Computed values

When HfNbAg in P4/nmm, no. 129 is calculated with r²SCAN, the bulk modulus is 138 GPa.
When scheelite-type lead(II) tungstate is calculated with r²SCAN, the bulk modulus is 76 GPa. In the lab, it shows a bulk modulus of 67 GPa.
We ran r²SCAN on Y2Ni3CuGa4 in P-4m2, no. 115 and found that its bulk modulus is 118 GPa.
We ran r²SCAN on Ta2MoGa in P4/mmm, no. 123 and found that its bulk modulus is 208 GPa.
We ran r²SCAN on Mg5Pt6Ga in Immm, no. 71 and found that its bulk modulus is 148 GPa.
We ran r2SCAN+U on La3MoO7 in P212121 and found that its bulk modulus is 118 GPa.
We ran r²SCAN on BaPd in Pnma, no. 62 and found that its bulk modulus is 36 GPa.
We ran r²SCAN on Mg2ZrAg3 in P4/mmm, no. 123 and found that its bulk modulus is 82 GPa.
We ran r²SCAN on YFePt6 in P4/mmm, no. 123 and found that its bulk modulus is 211 GPa.
When Mn2TeO6 in P42/mnm, no. 136 is calculated with r2SCAN+U, the bulk modulus is 175 GPa.
When VW4Cr3 in P4/mmm, no. 123 is calculated with r²SCAN, the bulk modulus is 289 GPa.
We ran r²SCAN on gadolinium cuprate in Cmce, no. 64 and found that its bulk modulus is 134 GPa.
When BeGeN2 in Pna21 is calculated with r²SCAN, the bulk modulus is 208 GPa.
When Fe2Co4GaSi in R-3m, no. 166 is calculated with r²SCAN, the bulk modulus is 222 GPa.
When SrCrF6 in R-3, no. 148 is calculated with r2SCAN+U, the bulk modulus is 13 GPa.
When Zr3Ti13 in Amm2 is calculated with r²SCAN, the bulk modulus is 110 GPa.
When La3NbPd12 in P4/mmm, no. 123 is calculated with r²SCAN, the bulk modulus is 134 GPa.
When Cu3CrTe2S2 in Cmm2, no. 35 is calculated with r²SCAN, the bulk modulus is 38 GPa.
When NiCu4Zn4 in I4/mmm is calculated with r²SCAN, the bulk modulus is 143 GPa.
We ran r²SCAN on 3R β-copper thiocyanate and found that its bulk modulus is 53 GPa.
We ran r2SCAN+rVV10 on Tb7CoI12 in R-3, no. 148 and found that its bulk modulus is 22 GPa.
We ran r²SCAN on Zr4VN4 in I4/m, no. 87 and found that its bulk modulus is 198 GPa.
When HfTi5C6 in C2/m, no. 12 is calculated with r²SCAN, the bulk modulus is 257 GPa.
When Ta2Co2Al in P4/mbm, no. 127 is calculated with r²SCAN, the bulk modulus is 199 GPa.
We ran r²SCAN on Zr4CON2 in P2/m, no. 10 and found that its bulk modulus is 236 GPa.
We ran r²SCAN on CuInSeS in I212121, no. 24 and found that its bulk modulus is 67 GPa.
When Zr3Mn8Zn in P3m1, no. 156 is calculated with r²SCAN, the bulk modulus is 77 GPa.
We ran r2SCAN+rVV10 on Ti5P2Te4 in R-3m, no. 166 and found that its bulk modulus is 62 GPa.
We ran r²SCAN on Ca2Mg12Al7 in P-3, no. 147 and found that its bulk modulus is 46 GPa.
When MgV2O2(PO4)2 in P1 is calculated with r2SCAN+U, the bulk modulus is 109 GPa.
We ran r²SCAN on CaMg2BiN in P4/mmm and found that its bulk modulus is 72 GPa.
When FeRhPdCu in F-43m, no. 216 is calculated with r²SCAN, the bulk modulus is 199 GPa.